DFT results

monoclinic HfO2 in P21/c, W on Hf's site next to a vacancy of O, on the O site with 3 Hf neighbours at a mean 2.08 Å, net spin 3 μB at charge -1 and 2 μB at charge -2
functional: r²SCAN
remark: the spin is unsure; the host also self-traps holes; such energies were too low in their lab check
vertical emission energy for radiative capture of a hole by the defect in charge state -2: 3.11 eV

alpha-quartz SiO2 in P3221, Zr on Si's site next to a vacancy of O, net spin 0 μB at charge 0 and 1 μB at charge -1
functional: HISS
remark: such values missed their lab check
photon energy of vertical emission on electron capture at charge 0, if radiative: 0.38 eV
vertical optical ionization energy, electron to the conduction band, initial charge state -1: 2.60 eV
vertical emission energy for radiative capture of a hole by the defect in charge state -1: 6.37 eV
vertical absorption energy for exciting a valence band electron to the defect at charge 0: 8.59 eV

beta-Ga₂O₃, Oᵢ, net spin 0 μB at charge 0 and 1 μB at charge -1, in a metastable form at charge 0
functional: r²SCAN
remark: one charge is never the lowest (negative U); the host also self-traps holes; such energies were too low in their lab check
vertical emission energy for radiative capture of a hole by the defect in charge state -1: 0.24 eV

diamond cubic Si in Fd-3m, Ga on Si's site next to Te on Si's site, net spin 0 μB at charge +1 and 1 μB at charge 0
functional: DD-r2SCAN
remark: depends on the cell's size; such values missed their lab check
photon energy of vertical emission on electron capture at charge +1, if radiative: 0.10 eV
vertical optical ionization energy, electron to the conduction band, initial charge state 0: 0.15 eV
vertical emission energy for radiative capture of a hole by the defect in charge state 0: 1.00 eV
vertical absorption energy for exciting a valence band electron to the defect at charge +1: 1.05 eV

hexagonal La₂O₃ in P3̄m1, Ti_{La}, net spin 0 μB at charge +1 and 1 μB at charge 0
functional: DD-r2SCAN
remark: the host also self-traps holes; such values missed their lab check
vertical emission energy for radiative capture of a hole by the defect in charge state 0: 2.89 eV
vertical absorption energy for exciting a valence band electron to the defect at charge +1: 5.91 eV

4H-SiC, Ti_{Si}-P_{C} associate, on the quasi-cubic site of C and the quasi-cubic site of Si, net spin 0 μB at charge +1 and 1 μB at charge 0
functional: r²SCAN
remark: such energies were too low in their lab check
photon energy of vertical emission on electron capture at charge +1, if radiative: 0.25 eV
vertical optical ionization energy, electron to the conduction band, initial charge state 0: 0.90 eV
vertical emission energy for radiative capture of a hole by the defect in charge state 0: 1.71 eV
vertical absorption energy for exciting a valence band electron to the defect at charge +1: 2.35 eV

rutile SnO₂, Zn_{Sn}, net spin 3 μB at charge +1 and 2 μB at charge 0
functional: HISS
remark: the same atoms are lower as another defect; such values missed their lab check
photon energy of vertical emission on electron capture at charge +1, if radiative: 1.46 eV
vertical absorption energy for exciting a valence band electron to the defect at charge +1: 2.59 eV

GaN, Sn_{Ga}-Mn_{Ga} associate, net spin 4 μB at charge +1 and 5 μB at charge 0
functional: r²SCAN
remark: such energies were too low in their lab check
photon energy of vertical emission on electron capture at charge +1, if radiative: 0.69 eV
vertical optical ionization energy, electron to the conduction band, initial charge state 0: 1.89 eV
vertical emission energy for radiative capture of a hole by the defect in charge state 0: 0.47 eV
vertical absorption energy for exciting a valence band electron to the defect at charge +1: 1.67 eV